Relaxed structures from a DFT study of interstitial Ni in Zn4SeS3 (P-43m)

They can include metastable forms and reference structures, such as a clean host or a free molecule. Learned potentials proposed many of the starting structures, and made any amorphous part.

A periodic cell (NiS18Se6Zn24, charge +1, atomic moments summing to 0.9 μB), relaxed in r2SCAN:
49
Lattice="-5.4591 -5.4591 5.4591 -5.4591 5.4591 5.4591 -5.4591 0 -10.9182" pbc="T T T"
Zn -6.866 1.397 -6.939
S -8.205 -2.725 -5.466
Se -5.458 0.013 -5.483
S -8.211 2.741 -5.518
Zn -9.535 -4.049 -4.084
Zn -6.85 -1.44 -4.081
Zn -9.654 1.41 -4.033
Ni -7.073 1.601 -3.955
S -10.916 -2.718 -2.75
S -5.462 -2.726 -2.733
S -8.191 -0.007 -2.731
S -2.729 -0.004 -2.722
S -10.97 2.753 -2.718
Zn -6.854 -4.046 -1.404
Zn -4.064 -1.4 -1.402
Zn -12.359 1.399 -1.401
Zn -9.511 4.039 -1.431
Zn -9.584 -1.449 -1.341
Zn -6.876 1.41 -1.292
S -8.181 -2.72 -0.009
Se -10.926 0.026 -0.01
Se -5.452 -0.007 0.006
Se -0.019 0.001 0.003
S -8.217 2.746 0.015
Zn -9.461 -4.072 1.387
Zn -6.851 -1.4 1.403
Zn -1.441 -1.391 1.38
Zn -12.339 -1.284 1.424
Zn -9.527 1.403 1.413
Zn -4.067 1.406 1.397
Zn -6.87 4.06 1.409
S -10.913 -2.733 2.718
S -5.466 -2.728 2.731
S -13.679 0.035 2.743
S -8.196 -0.009 2.719
S -2.756 -0.006 2.72
S -5.481 2.717 2.716
Zn -6.861 -4.052 4.055
Zn -4.076 -1.397 4.059
Zn -9.465 -1.341 4.134
Zn -6.876 1.402 4.056
Se -5.483 -0.004 5.449
S -8.204 2.723 5.449
S -8.19 -2.737 5.462
Se -10.943 -0.001 5.461
Zn -9.538 1.412 6.849
Zn -6.873 -1.397 6.856
S -8.201 0.005 8.17
Zn -9.608 -1.333 9.437

A periodic cell (NiS18Se6Zn24, charge +1, atomic moments summing to 0.9 μB), relaxed in r2SCAN with forces of up to 0.10 eV/Å left:
49
Lattice="-5.4591 -5.4591 5.4591 -5.4591 5.4591 5.4591 -5.4591 0 -10.9182" pbc="T T T"
S -8.157 -0.016 -8.156
Zn -9.501 -1.408 -6.831
Zn -6.84 1.408 -6.832
Se -10.909 -0.006 -5.45
S -8.179 -2.733 -5.444
Se -5.459 -0.005 -5.446
S -8.183 2.721 -5.442
Zn -9.513 -4.045 -4.051
Zn -6.854 -1.404 -4.055
Zn -9.525 1.406 -4.051
Zn -12.297 4.056 -4.056
Zn -12.266 -1.332 -3.968
S -2.684 -0.018 -2.753
S -10.915 -2.735 -2.712
S -13.65 0.019 -2.706
S -8.206 -0.019 -2.734
S -10.914 2.726 -2.72
Zn -6.852 -4.043 -1.405
Zn -14.952 -1.388 -1.367
Zn -9.533 -1.401 -1.385
Zn -4.009 -1.441 -1.439
Zn -12.306 1.411 -1.38
Zn -6.965 1.393 -1.404
Zn -9.541 4.063 -1.391
Ni -4.41 1.893 -0.903
S -8.179 -2.72 -0.005
Se -5.455 -0.061 -0.014
Se -16.354 -0.003 0.022
Se -10.927 -0.016 0.018
S -8.195 2.739 -0.001
Zn -9.479 -4.089 1.364
Zn -12.405 -1.336 1.388
Zn -9.541 1.416 1.373
Zn -6.822 4.026 1.378
Zn -6.919 -1.444 1.46
Zn -4.08 1.351 1.549
S -10.895 -2.739 2.709
S -5.438 -2.705 2.724
S -8.15 0.068 2.704
S -10.91 2.726 2.724
S -13.666 0.016 2.764
S -5.444 2.746 2.766
Zn -6.781 -4.092 4.032
Zn -9.522 -1.187 4.015
Zn -6.829 1.424 4.101
S -8.097 -2.727 5.454
Se -10.923 0.043 5.485
S -8.173 2.733 5.47
Zn -9.497 1.424 6.871

A periodic cell (NiS18Se6Zn24), relaxed in r2SCAN with forces of up to 0.14 eV/Å left:
49
Lattice="-5.4591 -5.4591 5.4591 -5.4591 5.4591 5.4591 -5.4591 0 -10.9182" pbc="T T T"
Se -5.46 -0.016 -10.859
Zn -6.877 -1.385 -9.457
S -8.187 0.022 -8.119
Zn -9.515 -1.379 -6.8
Zn -6.867 1.44 -6.806
S -8.194 -2.695 -5.4
Se -5.476 0.037 -5.405
Se -10.911 0.109 -5.428
S -8.189 2.768 -5.409
Zn -9.556 -4.004 -4.03
Zn -12.288 -1.365 -3.996
Zn -6.877 -1.356 -4.006
Zn -9.495 1.471 -3.968
S -10.918 -2.691 -2.663
S -5.502 -2.698 -2.676
S -13.64 0.023 -2.67
S -8.202 0.033 -2.672
S -2.8 -0.03 -2.72
S -10.935 2.762 -2.666
Zn -14.979 -1.383 -1.359
Zn -6.872 1.449 -1.359
Zn -9.538 4.111 -1.356
Zn -6.904 -4.018 -1.349
Zn -9.532 -1.359 -1.336
Zn -4.117 -1.388 -1.335
Zn -12.334 1.435 -1.34
Se -5.484 0.052 0.048
S -8.211 2.771 0.027
S -8.213 -2.686 0.059
Se -10.936 0.039 0.054
Zn -9.55 -4.004 1.449
Zn -9.551 1.47 1.436
Zn -6.869 4.079 1.419
Zn -12.339 -1.346 1.455
Zn -6.898 -1.34 1.455
Zn -4.09 1.386 1.509
S -5.457 -2.663 2.72
S -10.94 -2.679 2.775
S -13.682 0.048 2.768
S -8.226 0.08 2.767
S -5.481 2.772 2.772
Zn -6.943 -4.226 4.091
Zn -9.541 -1.34 4.099
Zn -6.896 1.471 4.099
Ni -6.536 -1.998 4.503
S -8.296 -2.668 5.548
Se -10.95 0.059 5.506
S -8.222 2.77 5.517
Zn -9.5 1.393 6.91

A periodic cell (NiS18Se6Zn24), relaxed in r2SCAN with forces of up to 0.17 eV/Å left:
49
Lattice="-5.4591 -5.4591 5.4591 -5.4591 5.4591 5.4591 -5.4591 0 -10.9182" pbc="T T T"
S -8.191 -0.028 -8.174
Zn -6.889 1.395 -6.852
Zn -9.49 4.023 -6.865
Zn -9.511 -1.43 -6.849
Se -10.908 -0.013 -5.464
Se -10.914 5.413 -5.456
S -8.177 -2.746 -5.437
Se -5.489 -0.011 -5.432
S -8.196 2.707 -5.392
Zn -9.46 -4.141 -4.096
Zn -6.87 -1.414 -4.02
Zn -9.539 1.35 -3.999
Zn -12.311 4.039 -4.031
S -10.871 -2.817 -2.735
S -5.47 -2.747 -2.692
S -8.206 -0.034 -2.678
S -2.731 -0.034 -2.723
S -10.917 2.712 -2.698
S -5.464 2.685 -2.695
Ni -12.275 -1.431 -1.798
Zn -6.875 -4.067 -1.361
Zn -9.57 -1.435 -1.381
Zn -4.061 -1.411 -1.379
Zn -12.311 1.38 -1.384
Zn -6.874 1.368 -1.365
Zn -9.543 4.05 -1.359
S -8.21 -2.747 0.031
Se -5.464 -0.03 0.027
S -8.199 2.709 0.024
Se -10.936 -0.022 0.07
Zn -9.526 -4.089 1.421
Zn -6.877 -1.421 1.418
Zn -4.058 1.375 1.421
Zn -6.858 4.031 1.417
Zn -12.326 -1.44 1.469
Zn -9.503 1.404 1.457
S -5.469 -2.749 2.747
S -5.452 2.708 2.74
S -13.652 -0.028 2.779
S -8.19 -0.021 2.758
Zn -6.852 -4.105 4.058
Zn -9.528 -1.425 4.065
Zn -6.853 1.387 4.069
S -8.206 -2.784 5.431
Se -10.923 -0.028 5.474
S -8.176 2.719 5.47
Zn -6.867 -1.459 6.754
Zn -9.552 1.425 6.832
S -8.213 0.028 8.202

A periodic cell (NiS18Se6Zn24, charge +2, atomic moments summing to 1.8 μB), relaxed in r2SCAN with forces of up to 0.12 eV/Å left:
49
Lattice="-5.4591 -5.4591 5.4591 -5.4591 5.4591 5.4591 -5.4591 0 -10.9182" pbc="T T T"
Zn -6.912 1.374 -6.914
S -8.231 -2.777 -5.509
Se -5.468 0.007 -5.524
S -8.209 2.697 -5.497
Zn -6.906 -1.406 -4.248
Zn -9.654 1.478 -4.191
Zn -9.557 -4.1 -4.108
Zn -4.172 1.315 -3.994
S -10.973 -2.781 -2.791
S -2.727 -0.009 -2.775
S -8.185 -0.066 -2.717
S -10.945 2.7 -2.739
Ni -6.878 -1.507 -1.471
Zn -12.367 1.366 -1.456
Zn -9.718 -1.422 -1.448
Zn -3.939 -1.412 -1.403
Zn -6.878 1.499 -1.422
Zn -9.548 4.034 -1.445
S -8.21 -2.726 -0.043
Se -10.974 0.004 -0.013
Se -5.507 -0.047 -0.048
S -8.216 2.739 -0.02
Zn -9.451 1.311 1.301
Zn -12.364 -1.425 1.352
Zn -6.856 4.032 1.38
Zn -6.865 -1.426 1.51
Zn -3.996 1.458 1.464
S -5.472 -2.783 2.72
S -10.941 -2.714 2.696
S -2.763 -0.052 2.69
S -13.691 -0.042 2.678
S -8.216 -0.017 2.732
S -10.926 2.712 2.694
S -5.494 2.685 2.704
Zn -4.086 -1.432 4.025
Zn -12.35 1.224 4.041
Zn -4.088 4.033 4.022
Zn -6.864 -4.098 4.056
Zn -9.54 -1.419 4.054
Zn -6.866 1.366 4.056
S -8.224 -2.773 5.415
Se -5.479 -0.057 5.436
S -8.189 2.688 5.449
Se -5.48 5.41 5.429
Se -10.917 -0.03 5.458
Zn -6.906 -1.429 6.819
Zn -9.519 1.374 6.849
Zn -6.867 4.033 6.833
S -8.214 -0.048 8.155

A periodic cell (NiS36Se12Zn48, charge +2, atomic moments summing to 1.8 μB), relaxed in r2SCAN:
97
Lattice="5.4591 10.9182 5.4591 5.4591 5.4591 -10.9182 -5.4591 10.9182 -5.4591" pbc="T T T"
Zn 1.261 17.916 -14.845
S 2.716 21.809 -13.652
Zn 4.058 12.27 -12.284
Zn 1.385 14.965 -12.335
Zn 4.018 23.205 -12.303
Se -0.007 10.921 -10.906
Se 5.48 10.889 -10.896
S 2.754 13.673 -10.946
Se 0.03 16.409 -10.946
S 2.738 19.111 -10.927
Zn 1.439 12.323 -9.566
Zn -1.393 15.006 -9.579
Zn 4.004 9.552 -9.526
Zn 6.865 12.319 -9.507
Zn 4.069 14.998 -9.511
Zn 1.417 17.788 -9.507
Zn 6.86 17.784 -9.511
Zn 4.072 20.452 -9.521
Zn 6.838 23.257 -9.485
S 0.073 13.719 -8.266
S 2.708 10.948 -8.17
S 5.456 13.647 -8.197
S 2.75 16.402 -8.185
S 8.191 16.376 -8.183
S 5.459 19.118 -8.195
S 2.727 21.834 -8.195
S 5.44 24.565 -8.173
S 5.378 8.258 -8.118
S -2.726 10.927 -8.091
Zn -1.25 12.458 -6.978
Zn 1.394 9.503 -6.886
Zn 1.447 15.009 -6.857
Zn 6.841 14.977 -6.868
Zn 4.066 17.809 -6.852
Zn 1.388 20.436 -6.875
Zn 6.846 20.437 -6.87
Zn 4.033 23.215 -6.85
Zn 4.008 6.851 -6.826
Zn 6.858 9.543 -6.813
Zn 4.074 12.333 -6.845
S 2.723 2.732 -5.455
Se -0.013 5.477 -5.454
S -2.723 8.297 -5.451
Se -5.406 10.922 -5.457
Ni -2.723 10.899 -5.452
S -2.725 13.561 -5.453
S 2.726 13.653 -5.451
S 8.191 13.662 -5.467
Se -0.019 16.349 -5.48
Se 5.445 16.377 -5.468
S 2.715 19.124 -5.45
S 8.19 19.106 -5.465
S 2.707 8.215 -5.441
Se -0.048 10.93 -5.448
Se 5.46 10.941 -5.438
Zn 1.439 6.817 -4.067
Zn 1.404 17.74 -4.103
Zn 6.862 17.752 -4.085
Zn 4.069 20.419 -4.064
Zn 4.065 9.539 -4.048
Zn 6.867 12.332 -4.046
Zn 1.424 12.353 -4.021
Zn 9.501 14.949 -4.039
Zn -1.375 14.975 -4.028
Zn 4.059 14.996 -4.045
Zn -1.242 9.395 -3.913
S -2.719 10.931 -2.82
S -0.074 19.041 -2.801
S 2.75 5.426 -2.727
S -2.731 5.477 -2.734
S 0.078 8.113 -2.654
S 5.455 8.189 -2.737
S 2.729 10.929 -2.72
S 0.018 13.664 -2.717
S 5.455 13.657 -2.729
S 2.729 16.409 -2.716
S 8.192 16.375 -2.735
S 5.473 19.108 -2.748
Zn 1.255 20.31 -1.535
Zn 1.386 4.049 -1.42
Zn 4.064 6.858 -1.418
Zn 1.438 9.533 -1.364
Zn 4.075 12.332 -1.386
Zn -1.366 12.351 -1.394
Zn 1.416 15.003 -1.385
Zn 6.84 14.978 -1.406
Zn 4.09 17.799 -1.42
S 2.733 8.171 -0.003
Se 0.001 10.923 -0.009
Se 5.477 10.921 0.013
S 2.726 13.649 0
Se 0.016 16.407 0.001
Zn 4.022 9.541 1.36
Zn 6.842 12.351 1.406
Zn 4.038 14.982 1.387
S 5.447 13.659 2.725
Zn 4.046 12.34 4.03

A periodic cell (NiS36Se12Zn48), relaxed in r2SCAN:
97
Lattice="5.4591 10.9182 5.4591 5.4591 5.4591 -10.9182 -5.4591 10.9182 -5.4591" pbc="T T T"
Zn 1.386 14.95 -12.316
Se 0.006 10.92 -10.914
S 2.733 13.64 -10.918
Se -0.002 16.376 -10.93
S 2.733 19.13 -10.865
Zn 4.039 9.509 -9.532
Zn 1.41 12.315 -9.51
Zn -1.406 14.978 -9.531
Zn 4.055 14.975 -9.526
Zn 1.386 17.75 -9.509
Zn 4.07 20.457 -9.493
S 5.419 8.165 -8.208
S 2.734 10.915 -8.186
S 8.209 10.96 -8.166
S 0 13.651 -8.201
S 5.458 13.651 -8.193
S 2.732 16.372 -8.187
S 5.469 19.111 -8.184
S 2.734 21.849 -8.169
S 5.449 24.561 -8.187
Zn 4.033 6.849 -6.857
Zn 1.391 9.516 -6.87
Zn 6.784 9.492 -6.888
Zn -1.393 12.305 -6.89
Zn 4.066 12.315 -6.865
Zn 1.391 14.975 -6.863
Zn 6.856 14.977 -6.86
Zn 4.068 17.774 -6.863
Zn 1.392 20.433 -6.871
Zn 6.859 20.439 -6.863
Zn 4.059 23.241 -6.842
Se 0.01 5.463 -5.454
S 2.72 8.191 -5.462
Se -0.01 10.912 -5.467
Se 5.465 10.92 -5.461
S -2.748 13.619 -5.508
S 2.726 13.64 -5.469
Se 0.002 16.377 -5.454
Se 5.461 16.377 -5.457
S 2.723 19.098 -5.473
S 8.185 19.098 -5.47
Se -5.449 10.922 -5.45
S 8.189 13.661 -5.447
Zn -1.394 9.491 -4.073
Zn 4.059 9.515 -4.072
Zn 1.412 12.285 -4.086
Zn 6.873 12.315 -4.052
Zn -1.427 14.946 -4.146
Zn 4.051 14.973 -4.072
Zn 9.522 14.988 -4.057
Zn 6.867 17.774 -4.055
Zn 4.053 20.425 -4.08
Zn 1.413 6.856 -4.049
Zn -4.039 12.323 -4.041
Zn 1.409 17.774 -4.046
S -2.715 5.465 -2.716
S 2.737 5.456 -2.727
S 0.004 8.181 -2.727
S 5.455 8.182 -2.738
S -2.746 10.862 -2.747
S 2.736 10.914 -2.731
S 5.449 13.641 -2.738
S 0.068 13.663 -2.728
S 2.753 16.388 -2.728
S 8.18 16.369 -2.726
S 0.015 19.12 -2.729
S 5.461 19.111 -2.742
S 2.737 21.826 -2.743
Ni -1.73 14.565 -1.761
Zn 1.389 4.052 -1.423
Zn -1.38 6.852 -1.381
Zn 4.063 6.855 -1.397
Zn 1.396 9.519 -1.408
Zn -1.42 12.218 -1.423
Zn 4.064 12.313 -1.394
Zn 1.436 14.99 -1.387
Zn 6.842 14.968 -1.409
Zn -1.382 17.811 -1.384
Zn 4.079 17.78 -1.402
Zn 1.407 20.45 -1.396
Se 0.014 5.444 0.012
S 2.73 8.193 -0.007
Se 0.006 10.916 0.005
Se 5.467 10.916 0.001
S 2.745 13.65 0.013
S 8.179 13.653 0.001
Se 0.02 16.393 0.016
S 2.736 19.103 -0.012
Zn 1.397 6.869 1.391
Zn 4.062 9.516 1.394
Zn 1.409 12.324 1.407
Zn 6.866 12.315 1.406
Zn 4.064 14.985 1.402
Zn 1.421 17.789 1.418
S 2.731 10.911 2.727
S 5.452 13.64 2.724
Zn 4.065 12.304 4.062

A periodic cell (NiS36Se12Zn48, charge +1, atomic moments summing to 0.9 μB), relaxed in r2SCAN:
97
Lattice="5.4591 10.9182 5.4591 5.4591 5.4591 -10.9182 -5.4591 10.9182 -5.4591" pbc="T T T"
Zn 1.262 17.781 -14.954
Zn 1.327 14.936 -12.256
Zn 4.06 23.278 -12.303
Zn 4.009 17.775 -12.167
Se 0.004 10.924 -10.917
Se 5.448 10.926 -10.901
S 2.732 13.65 -10.926
Se -0.005 16.405 -10.906
Se 5.47 16.368 -10.904
S 2.695 19.141 -10.879
Se 5.444 21.856 -10.905
Zn 4.035 9.516 -9.526
Zn 1.408 12.315 -9.518
Zn 6.842 12.36 -9.525
Zn -1.413 14.974 -9.533
Zn 4.041 14.982 -9.515
Zn 1.386 17.788 -9.477
Zn 6.86 17.783 -9.501
Zn 4.059 20.458 -9.491
S 5.429 8.211 -8.159
S 2.729 10.92 -8.19
S 8.157 10.975 -8.16
S 0.006 13.659 -8.207
S 5.443 13.66 -8.191
S 2.727 16.385 -8.181
S 8.18 16.376 -8.187
S 5.452 19.11 -8.187
S 2.73 21.85 -8.172
S 8.186 21.834 -8.189
S 5.454 24.574 -8.198
Zn 4.027 6.854 -6.851
Zn 1.404 9.498 -6.889
Zn 6.849 9.539 -6.851
Zn -1.368 12.298 -6.921
Zn 4.064 12.316 -6.867
Zn 1.393 14.979 -6.867
Zn 6.842 14.981 -6.86
Zn 9.5 17.78 -6.869
Zn 1.395 20.445 -6.855
Zn 6.848 20.439 -6.862
Zn 4.063 17.782 -6.847
Zn 4.063 23.245 -6.845
Se 0.002 5.46 -5.461
S 2.715 8.193 -5.457
Se 0.016 10.915 -5.461
Se 5.455 10.931 -5.452
S -2.711 13.642 -5.483
S 2.739 13.659 -5.477
S 8.173 13.658 -5.453
Se 0.01 16.406 -5.474
Se 5.46 16.384 -5.453
S 2.726 19.111 -5.461
S 8.182 19.108 -5.466
Zn 1.407 6.849 -4.059
Zn -1.379 9.459 -4.088
Zn 4.057 9.517 -4.074
Zn 1.481 12.303 -4.076
Zn 4.066 14.979 -4.063
Zn 9.499 14.979 -4.065
Zn 1.408 17.788 -4.052
Zn 6.866 17.777 -4.056
Zn 4.059 20.432 -4.076
Zn 6.862 12.319 -4.046
Zn -1.42 15.142 -4.036
Ni -1.623 12.616 -3.782
S 2.734 5.451 -2.725
S 0.004 8.175 -2.733
S 5.444 8.203 -2.719
S -2.726 10.898 -2.746
S 2.747 10.911 -2.72
S 0.046 13.648 -2.732
S 5.454 13.649 -2.73
S 2.727 16.373 -2.734
S 8.184 16.377 -2.728
S -0.003 19.114 -2.736
S 5.454 19.104 -2.74
S 2.734 21.829 -2.738
Zn 1.337 4.108 -1.439
Zn -1.406 6.849 -1.409
Zn 4.042 6.875 -1.405
Zn 1.391 9.518 -1.42
Zn 4.079 12.318 -1.387
Zn 6.847 14.975 -1.406
Zn 4.066 17.768 -1.412
Zn 1.399 20.436 -1.416
Zn 1.451 15.035 -1.321
S 2.72 8.203 -0.008
Se 5.463 10.921 0.013
S 2.735 13.64 0.012
S 8.18 13.652 -0.001
S 2.726 19.1 -0.019
Zn 4.048 9.522 1.393
Zn 6.868 12.319 1.407
Zn 4.059 14.984 1.395
Zn 1.412 17.783 1.409
S 5.454 13.646 2.728
Se 5.441 10.908 5.439

A periodic cell (NiS18Se6Zn24, charge +2, atomic moments summing to 1.8 μB), relaxed in r2SCAN:
49
Lattice="-5.4591 -5.4591 5.4591 -5.4591 5.4591 5.4591 -5.4591 0 -10.9182" pbc="T T T"
Zn -6.881 1.373 -6.864
Zn -9.521 4.043 -6.852
Zn -9.519 -1.406 -6.848
S -8.178 -2.751 -5.457
S -8.205 2.7 -5.471
Se -10.913 -0.024 -5.448
Se -5.485 0.016 -5.42
Se -10.905 5.419 -5.434
Zn -9.603 -3.98 -4.127
Zn -6.886 -1.41 -4.059
Zn -9.536 1.39 -4.063
Zn -12.293 -1.413 -4.042
S -10.921 -2.751 -2.693
S -5.455 -2.699 -2.727
S -8.212 -0.021 -2.741
S -2.732 0.007 -2.687
S -10.952 2.699 -2.747
Zn -6.842 -3.937 -1.376
Zn -9.518 -1.416 -1.406
Zn -4.064 -1.395 -1.371
Zn -6.873 1.248 -1.395
Zn -12.336 1.381 -1.406
Ni -6.844 3.988 -1.388
Zn -9.7 4.064 -1.416
S -8.184 -2.701 0.022
Se -10.886 0.019 -0.021
Se -5.443 -0.003 0.026
S -8.192 2.756 -0.002
Zn -12.338 -1.39 1.238
Zn -9.439 -4.11 1.353
Zn -6.818 -1.407 1.421
Zn -1.426 -1.404 1.41
Zn -4.046 1.398 1.422
Zn -9.581 1.346 1.498
Zn -6.831 4.075 1.549
S -5.456 -2.757 2.746
S -10.908 -2.716 2.739
S -8.146 0.01 2.725
S -2.737 -0.018 2.737
S -13.605 -0.052 2.783
S -5.447 2.708 2.751
Zn -6.825 -4.081 4.094
Zn -9.345 -1.39 4.097
Zn -6.832 1.393 4.098
Se -10.919 -0.025 5.448
S -8.153 -2.757 5.491
S -8.191 2.717 5.45
Zn -9.411 1.478 6.959
S -8.192 -0.035 8.193

A periodic cell (NiS18Se6Zn24), relaxed in r2SCAN with forces of up to 0.13 eV/Å left:
49
Lattice="-5.4591 -5.4591 5.4591 -5.4591 5.4591 5.4591 -5.4591 0 -10.9182" pbc="T T T"
Zn -6.83 1.36 -6.904
S -8.154 -2.726 -5.49
Se -10.906 -0.019 -5.469
Se -5.44 -0.022 -5.478
S -8.199 2.674 -5.53
Zn -9.526 -4.013 -4.128
Zn -6.838 -1.402 -4.066
Zn -9.505 1.381 -4.068
Zn -12.296 4.042 -4.078
S -10.91 -2.737 -2.753
S -10.898 2.717 -2.755
S -8.169 -0.009 -2.747
S -2.726 -0.015 -2.726
S -5.405 2.654 -2.736
Zn -6.835 -4.075 -1.43
Zn -9.487 -1.419 -1.433
Zn -4.064 -1.403 -1.402
Zn -12.298 1.395 -1.436
Zn -6.864 1.41 -1.407
Zn -9.477 4.028 -1.408
Se -10.894 -0.009 -0.056
S -8.154 -2.74 -0.026
Se -5.464 -0.01 -0.006
S -8.202 2.689 0.033
Zn -12.332 -1.448 1.225
Zn -9.455 -4.096 1.334
Zn -6.842 -1.417 1.394
Zn -9.537 1.351 1.429
Zn -4.05 1.381 1.381
Zn -6.869 4.021 1.425
S -5.45 -2.744 2.728
S -13.703 0.019 2.71
S -8.172 -0.021 2.731
S -2.715 -0.026 2.699
S -10.909 2.723 2.724
S -5.449 2.697 2.721
Ni -12.048 -1.153 3.53
Zn -9.505 -1.405 4.041
Zn -4.045 -1.405 4.041
Zn -4.06 4.047 4.023
Zn -6.86 -4.069 4.053
Zn -6.847 1.378 4.051
S -8.175 2.72 5.439
S -8.186 -2.741 5.452
Se -10.918 -0.023 5.507
Zn -6.857 -1.413 6.842
Zn -9.478 1.423 6.87
S -8.176 -0.013 8.176
Se -10.903 -0.014 10.896

A periodic cell (NiS36Se12Zn48, charge +1, atomic moments summing to 0.9 μB), relaxed in r2SCAN:
97
Lattice="5.4591 10.9182 5.4591 5.4591 5.4591 -10.9182 -5.4591 10.9182 -5.4591" pbc="T T T"
Se 0.002 16.381 -16.37
S -0.005 13.658 -13.652
Zn 1.394 14.981 -12.331
Zn 4.047 23.256 -12.319
S 2.724 19.121 -10.964
S 2.73 8.18 -10.91
Se -0.013 10.938 -10.905
S 2.722 13.644 -10.934
Se -0.018 16.374 -10.93
Zn 4.05 9.523 -9.53
Zn 1.411 12.321 -9.508
Zn 4.076 14.911 -9.536
Zn -1.419 14.979 -9.522
Zn 1.276 17.78 -9.483
Zn 4.045 20.576 -9.481
Zn 6.862 23.249 -9.513
Ni 3.874 17.995 -9.399
S -0.005 8.195 -8.186
S 5.447 8.192 -8.197
S -2.729 10.932 -8.173
S 2.724 10.915 -8.188
S 5.465 13.635 -8.187
S -0.002 13.656 -8.196
S 2.749 16.372 -8.189
S 5.485 19.104 -8.184
S 8.181 21.835 -8.192
S 2.699 21.886 -8.163
Zn 4.04 6.865 -6.868
Zn 1.387 9.522 -6.86
Zn 6.789 9.584 -6.915
Zn 4.047 12.312 -6.869
Zn 6.853 14.982 -6.87
Zn -1.398 12.33 -6.846
Zn 1.337 14.928 -6.795
Zn 1.393 20.458 -6.843
Zn 6.902 20.489 -6.789
Zn 4.059 23.276 -6.845
Zn 4.046 17.797 -6.735
S 2.715 2.741 -5.453
Se -0.001 5.467 -5.452
S 2.721 8.192 -5.464
Se 0.003 10.928 -5.457
S -2.738 13.656 -5.46
S 2.736 13.651 -5.458
S 8.179 13.661 -5.464
Se -0.004 16.401 -5.452
Se 5.441 10.931 -5.446
Se 5.471 16.37 -5.441
S 2.706 19.135 -5.428
Zn 1.404 6.86 -4.055
Zn -1.402 9.515 -4.078
Zn 4.035 9.518 -4.067
Zn -4.057 12.324 -4.06
Zn 1.409 12.316 -4.055
Zn 6.841 12.355 -4.066
Zn -1.41 14.977 -4.074
Zn 9.508 14.984 -4.065
Zn 4.049 14.989 -4.047
Zn 1.396 17.781 -4.028
Zn 6.86 17.782 -4.04
Zn 4.059 20.459 -4.035
S -0.004 2.733 -2.729
S 2.723 5.46 -2.728
S -0.008 8.19 -2.736
S 5.431 8.215 -2.701
S -2.732 10.912 -2.745
S 2.729 10.924 -2.722
S 0.012 13.666 -2.746
S 5.446 13.659 -2.726
S -2.723 16.381 -2.735
S 2.73 16.387 -2.716
S 8.182 16.377 -2.726
S -0.01 19.116 -2.727
Zn -1.388 12.317 -1.482
Zn 1.387 4.06 -1.404
Zn -1.402 6.852 -1.411
Zn 4.029 6.855 -1.395
Zn 1.411 9.494 -1.431
Zn 4.067 12.322 -1.395
Zn 1.398 14.988 -1.397
Zn 6.844 14.984 -1.399
Zn 4.065 17.787 -1.387
Zn 1.393 20.443 -1.401
Se -0.003 5.462 -0.003
S 2.717 8.195 0.002
Se 0 10.924 -0.006
Se 5.456 10.931 0.013
S 2.737 13.661 -0.009
Se 0.002 16.403 -0.008
S 2.723 19.112 -0.002
Zn 1.403 6.852 1.396
Zn 4.059 9.519 1.391
Zn 1.474 12.303 1.388
Zn 6.863 12.321 1.414
Zn 4.065 14.985 1.403
S 2.744 10.913 2.739
Zn 4.076 12.321 4.07

A periodic cell (NiS18Se6Zn24, charge +1, atomic moments summing to 0.9 μB), relaxed in r2SCAN with forces of up to 0.10 eV/Å left:
49
Lattice="-5.4591 -5.4591 5.4591 -5.4591 5.4591 5.4591 -5.4591 0 -10.9182" pbc="T T T"
Zn -6.845 -1.383 -9.513
S -8.181 0.004 -8.187
Zn -6.877 1.398 -6.861
Se -10.912 -5.455 -5.454
S -8.21 -2.744 -5.487
Se -5.438 0.016 -5.476
S -8.185 2.722 -5.45
Se -10.92 -0.019 -5.45
Zn -6.894 -1.386 -4.2
Zn -9.527 -4.051 -4.061
Zn -9.585 1.444 -4.105
Zn -4.107 1.364 -3.991
S -10.945 -2.741 -2.74
S -8.173 0.035 -2.698
S -2.693 0.03 -2.727
S -10.917 2.732 -2.715
Ni -7.074 -1.69 -1.686
Zn -14.979 -1.389 -1.386
Zn -9.646 -1.409 -1.403
Zn -3.968 -1.369 -1.371
Zn -12.326 1.401 -1.416
Zn -6.826 1.469 -1.372
Zn -9.512 4.041 -1.399
S -8.168 -2.709 0.033
Se -10.936 0.014 0.016
Se -5.435 0.019 0.009
S -8.171 2.756 0.02
Zn -12.323 -1.415 1.396
Zn -9.449 1.355 1.355
Zn -4.031 1.436 1.43
Zn -6.825 4.069 1.423
Zn -6.822 -1.366 1.462
S -10.901 -2.698 2.736
S -5.443 -2.725 2.734
S -13.672 -0.028 2.707
S -10.857 2.75 2.742
S -5.452 2.737 2.75
S -8.174 0.022 2.75
Zn -4.058 -1.382 4.043
Zn -6.833 -4.035 4.079
Zn -9.487 -1.393 4.072
Zn -12.342 1.251 4.064
Zn -6.836 1.413 4.082
S -8.181 -2.725 5.462
Se -10.888 -0.004 5.473
S -8.161 2.736 5.477
Zn -6.886 -1.388 6.868
Zn -9.505 1.421 6.868
S -8.196 0.004 8.195
